Simulation summary

r2SCAN predicts that orthorhombic TiMo2Ga9 (Fmmm, No. 69) (lattice fixed to that of TiMo2Al9) has a density of states N(E) averaged over approximately EF ± 0.4 eV of 0.373 states/eV per atom.